* the reaction MoH2Cp2* → MoH2(cyclo[CCHCHCHCH])(Cp)* + H* on Mo(110) precovered with 1.1 (Cp) per nm², 1.75 nm² cell: optB88-vdW//rev-vdW-DF2 (remark: the same calculation in rev-vdW-DF2 missed its lab check on clean surfaces' barriers; it may split as it lands) transition-state energy relative to the adsorbed reactant 1.00 eV
* gaseous BiBr, name: bismuth monobromide: ωB97X-D3(BJ) Bi–Br interatomic distance 2.552 Å
* the gas-phase dissociative ionization e⁻ + Mo(CO)5(PH3) → Mo(CO)5 + PH3⁺ + 2 e⁻: r2SCAN-D4//ωB97X-D3(BJ) (remark: not checked against measurements) minimum energy thermochemically required for the reaction at 0 K 11.06 eV
* glassy InGaZnO4, O atom (bonded to 2 In, 1 Ga and 1 Zn; 3.21 Å from the defect) at an O vacancy (charge 0; the missing O was bonded to 1 Ga and 3 Zn; nearest metals Zn at 1.7 Å, Zn at 1.8 Å, Ga at 1.8 Å, Zn at 2.6 Å and In at 3.4 Å): r²SCAN (remark: not checked against measurements; a learned potential made the glass; with the core hole its sign may differ) initial-state O 1s core-level binding energy shift relative to the O average in the defect-free film -0.32 eV, initial-state contribution to the O 1s binding energy shift, referenced to the same atom with no defect present 0.01 eV
* (101)-oriented alpha-cristobalite SiO2 with 4.9 Q3 Si-OH surface sites per nm², band of the Hf-O stretch of OH bonded to Hf (mixed with the motion of the slab's own bonds; the highest in wavenumber of 3 such; one mode per cell) at the reacting site before the step Hf-O-H* + SiCl4 → Hf-O-SiCl3* + HCl (earlier: HfCl4 binds at O-H and loses Cl as HCl, then H2O replaces the grafted group's Cl with OH, releasing HCl (three times)), cell area 1.6 nm²: rev-vdW-DF2 (remark: such values missed their lab check in r2SCAN+rVV10; less sure, as it couples to atoms that were held) vibrational frequency in the harmonic approximation 685 1/cm
* free pair of neutral germanium and tantalum atoms, lowest-lying state found, measured from the free-atom dissociation limit: scalar-relativistic Hartree-Fock (remark: not checked against measurements) interatomic potential energy U(r) at r = 0.8 Å 467.7 eV, interatomic potential energy U(r) at r = 0.9 Å 286.1 eV
* wurtzite GaN with La on 16.7% of the cation sites, (0001) film at 0% biaxial strain, one quasi-random Ga40La8N48 cell: r2SCAN+rVV10 mean Ga charge state from Bader partitioning, positive for electron loss 1.62 e, mean La charge state from Bader partitioning, positive for electron loss 1.85 e, mean N charge state from Bader partitioning, positive for electron loss -1.66 e
* dimerized Si(100)-(2×1) with one terminal Si-Cl bond per dimer atom, etch step (*O)2(*SiCl)SiCl + HCl(g) → (*O)(*SiCl)SiCl2 + *OH (HCl breaking the Si-O back bond; O inserted in two of its back bonds), 1.18 nm² surface cell: transition-state theory on r2SCAN+rVV10 (remark: this method missed its lab check on barriers) log10(r/s⁻¹) for barrier crossing per vacant site from the gas at 1 Torr and 25 °C -19.2, log10(r/s⁻¹) for barrier crossing per vacant site from the gas at 1 Torr and 250 °C -9.8, log10(r/s⁻¹) for barrier crossing per vacant site from the gas at 1 Torr and 600 °C -4.7, log₁₀ of the surface reaction rate constant k (s⁻¹) from the adsorbed state at 25 °C -13.6, log₁₀ of the surface reaction rate constant k (s⁻¹) from the adsorbed state at 250 °C -3.4
* dissociation of gaseous Ni(CO)3(PH3) into Ni(CO)2(PH3) and CO: ωB97M-V//ωB97X-D3(BJ) (remark: not checked against measurements) 0 K bond dissociation energy 1.05 eV
* gaseous MoCl5(OMe2), name: pentachloro(dimethyl ether)molybdenum: binary-encounter-Bethe (BEB) theory on Hartree-Fock orbitals with an ωB97M-V threshold (remark: not checked against measurements; its ionization threshold is unsure; Hartree-Fock's electronic state may differ from DFT's) 70 eV total electron ionisation (EI) cross-section 26.0 Å², 100 eV total electron ionisation (EI) cross-section 25.3 Å², 200 eV total electron ionisation (EI) cross-section 20.1 Å², 500 eV total electron ionisation (EI) cross-section 11.8 Å², 1000 eV total electron ionisation (EI) cross-section 7.13 Å²
* hydroxylated monoclinic HfO2(-111), with 2.3 terminal OH and 2.3 bridging OH per nm², C atom (in C3H8HfN; bonded to 3 H and C) of the adsorbed product of the step O-H* + (O)2Hf(NEtMe)2* → (O)3Hf(NEtMe)* + HNEtMe (earlier: Hf(NEtMe)4 binds at O-H and loses NEtMe as HNEtMe, then the grafted group loses NEtMe as HNEtMe to another O-H), coverage 0.76 per nm²: r2SCAN+rVV10 (remark: the product may have lower forms) smallest bonded C–H distance 1.09 Å, distance from C to its farthest bonded H neighbor 1.10 Å, C–C bond length 1.52 Å, z coordinate relative to the highest non-hydrogen atom of the slab without adsorbate 2.0 Å
* an isolated pair of neutral Ca and Sr atoms, lowest electronic state found, relative to the separate atoms: scalar-relativistic Hartree-Fock (remark: not checked against measurements) interatomic potential energy U(r) at r = 0.6 Å 801.8 eV, interatomic potential energy U(r) at r = 0.7 Å 507.5 eV, interatomic potential energy U(r) at r = 0.8 Å 331.9 eV, interatomic potential energy U(r) at r = 0.9 Å 219.4 eV, interatomic potential energy U(r) at r = 1 Å 148.1 eV, interatomic potential energy U(r) at r = 1.1 Å 103.2 eV